1. tetragonal Ag$_2$CdSiS$_4$ (I-42m, no. 121): DFT (r2SCAN) effective e$_{33}$ along the optimum direction 0.36 C/m2, maximum longitudinal piezoelectric strain coefficient 8.6 pC/N, highest piezoelectric d constant for shear deformation 17.1 pC/N, hydrostatic piezoelectric strain coefficient (magnitude) 0.0 pC/N, effective g$_{33}$ along the optimum direction 103 mV m/N, maximum k_t² 1.7 %
2. SeS2 (P1): r2SCAN+rVV10 and r2SCAN effective e$_{33}$ along the optimum direction 0.17 C/m2, maximum longitudinal piezoelectric strain coefficient 10.6 pC/N, highest piezoelectric d constant for shear deformation 14.0 pC/N, hydrostatic piezoelectric strain coefficient (magnitude) 4.1 pC/N, effective g$_{33}$ along the optimum direction 204 mV m/N, maximum k_t² 2.8 %
3. CaY2ZrO6 (R3): DFT (r2SCAN) effective e$_{33}$ along the optimum direction 0.64 C/m2, maximum longitudinal piezoelectric strain coefficient 3.6 pC/N, highest piezoelectric d constant for shear deformation 3.6 pC/N, hydrostatic piezoelectric strain coefficient (magnitude) 3.6 pC/N, effective g$_{33}$ along the optimum direction 26.1 mV m/N, maximum k_t² 1.7 %
4. triclinic BaCoRhO$_6$ (P1, no. 1): r2SCAN+U and HSE06 effective e$_{33}$ along the optimum direction 0.21 C/m2, maximum longitudinal piezoelectric strain coefficient 2.5 pC/N, highest piezoelectric d constant for shear deformation 7.9 pC/N, hydrostatic piezoelectric strain coefficient (magnitude) 1.2 pC/N, effective g$_{33}$ along the optimum direction 13.4 mV m/N, maximum k_t² 0.2 %
5. benitoite-type BaTiGe$_3$O$_9$: DFT (r2SCAN) effective e$_{33}$ along the optimum direction 0.11 C/m2, maximum longitudinal piezoelectric strain coefficient 1.1 pC/N, highest piezoelectric d constant for shear deformation 2.1 pC/N, hydrostatic piezoelectric strain coefficient (magnitude) 0.0 pC/N, effective g$_{33}$ along the optimum direction 10.7 mV m/N, maximum k_t² 0.1 %
6. wurtzite MgSe (P63mc): r2SCAN+rVV10 and r2SCAN effective e$_{33}$ along the optimum direction 0.48 C/m2, maximum longitudinal piezoelectric strain coefficient 11.1 pC/N, highest piezoelectric d constant for shear deformation 14.8 pC/N, hydrostatic piezoelectric strain coefficient (magnitude) 0.7 pC/N, effective g$_{33}$ along the optimum direction 159 mV m/N, maximum k_t² 4.6 %
7. tetragonal Ag$_2$GaBSe$_4$ (I-4, no. 82): DFT (r2SCAN) effective e$_{33}$ along the optimum direction 0.33 C/m2, hydrostatic piezoelectric strain coefficient (magnitude) 0.0 pC/N
8. tetragonal FeSc(AsO$_4$)$_2$ (I-4m2, no. 119): r2SCAN+U and HSE06 effective e$_{33}$ along the optimum direction 0.24 C/m2, maximum longitudinal piezoelectric strain coefficient 1.3 pC/N, highest piezoelectric d constant for shear deformation 3.8 pC/N, hydrostatic piezoelectric strain coefficient (magnitude) 0.0 pC/N, effective g$_{33}$ along the optimum direction 8.0 mV m/N, maximum k_t² 0.1 %